Simulation summary

C12H32N2S9 [#5] by HSE03 => calculated band gap E_g 2.9 eV
Sc6GaAl [P-6m2] by MACE-MPA-0 (machine-learned potential) => E_form -0.3 eV per atom
Ge2AsP [Amm2] by PBEsol => density of states N(E) averaged over approximately E_F ± 0.4 eV 0.242 states/eV per atom
tungsten oxide (WO3) [#113], -2.4% uniaxial strain parallel to [001] by r²SCAN (remark: doubtful: the cell's symmetry or starting geometry may have kept it from a lower structure) => electron effective mass 0.44 mₑ; vs lab value: unstrained WO3 (P21/c): electron mass = 0.9 m_e (298 K, approximate value)
AgCNSe [#58], -1.2% (010) biaxial strain by r²SCAN => longest N bond length in the first coordination shell 1.169 Å, (010) out-of-plane strain 0.804 %
strontium titanium iridium oxide (Sr2TiIrO6) [#12], cell parameters taken from Sr2HfIrO6 by MACE-MPA-0 (machine-learned potential) => G_H 49.64 GPa, Hill-averaged Young's modulus 132.3 GPa, Poisson's ratio (Hill) 0.332, speed of sound (longitudinal, polycrystalline) 5.559 km s⁻¹, transverse wave speed c_T in a polycrystalline solid 2.787 km s⁻¹, θ_D^el 393.0 K
sodium iron ruthenium sulfide (Na2FeRuS6) [#148] by PBEsol => mass density 3.864 g/cm³, mean nearest-neighbour distance 2.347 Å, length of lattice vector a 6.532 Å, cell length c 13.79 Å, average of the 2 shortest interatomic distances from the S site 2.312 Å
Ge2H12B2N2 [#14], at p = 3 GPa by HSE06 => calculated smallest direct gap 4.626 eV
barium calcium niobium oxide (Ba2CaNbO6) [#12] by r²SCAN => density of states N(E) averaged over approximately E_F ± 0.2 eV 0.931 states/eV per atom
yttrium aluminum oxide (Y3AlO6) [#146] by r²SCAN (remark: doubtful) => reciprocal of the direction-averaged inverse hole effective mass 2.239 mₑ
TaNbN2 [Imm2], +1.6% biaxial strain in the (001) plane by r²SCAN => length of lattice vector a 2.994 Å, length of lattice vector b 5.858 Å, cell length c 5.060 Å, mass density 11.30 g/cm³, mean nearest-neighbour distance 2.234 Å, shortest N nearest-neighbour distance 2.233 Å
strontium platinum lead germanide (SrPt2PbGe) [#129] by r2SCAN+SOC => E_form -0.7 eV per atom
χ-Co3W by LDA => density of states N(E) averaged over approximately E_F ± 0.2 eV 0.999 states/eV per atom
Al2In2SrBaTe8 [#89] by HSE06 => calculated smallest direct gap 1.801 eV
Ta-V-Au compound Ta3VAu2 [#1] by PBEsol => mass density 16.51 g/cm³, mean nearest-neighbour distance 2.735 Å, length of lattice vector a 2.773 Å, length of lattice vector b 5.511 Å, cell length c 6.834 Å, mean distance between the Ta site and its first-shell neighbors 2.918 Å
nickel boride (Ni4B3) [#62] by SCAN => density of states N(E) averaged over approximately E_F ± 0.4 eV 0.327 states/eV per atom